Calculated properties

Compound & Case & Method & Remark & Result \\
\hline
freestanding (110)-oriented tetragonal Hf0.5Zr0.5O2 (P42/nmc) thin film with a thickness of 8 cation layers & Miller indices referred to a 3.6 × 3.6 × 5.2 Å cell, alternating Hf and Zr planes, clean surface & r2SCAN+rVV10 & not checked against measurements; it may have no barrier to the lower form; only metastable & average cation Bader charge in cation layer 1 from the surface (averaged over both surfaces) 2.60 e; average cation Bader charge in cation layer 2 from the surface (averaged over both surfaces) 2.67 e; average cation Bader charge in cation layer 3 from the surface (averaged over both surfaces) 2.67 e; average cation Bader charge in cation layer 4 from the surface (averaged over both surfaces) 2.68 e \\
free-standing (111) slab of polar orthorhombic (Pca21) ZrO2 with 3 cation layers & polar along c, added OH⁻/H⁺ ion pairs at 1 per 46 Å² cell, anion on the positive face and cation on the negative & r2SCAN+rVV10 & not checked against measurements & cation Bader charge averaged over cation layer 1 (layer 1 at the positive polar face) 2.66 e; cation Bader charge averaged over cation layer 2 (layer 1 at the positive polar face) 2.68 e; cation Bader charge averaged over cation layer 3 (layer 1 at the positive polar face) 2.66 e \\
a free-standing (001) film of 6 cation layers cut from tetragonal (P42/nmc) HfO2 & indexed on a 3.6 × 3.6 × 5.2 Å cell, with 1 × (3 O replaced by 2 N) on each face per 25 Å² cell & r2SCAN+rVV10 & not checked against measurements; the film left that phase as it relaxed, and what it became depends on the search & average cation Bader charge in cation layer 1 from the surface (averaged over both surfaces) 2.46 e; average cation Bader charge in cation layer 2 from the surface (averaged over both surfaces) 2.56 e; average cation Bader charge in cation layer 3 from the surface (averaged over both surfaces) 2.66 e \\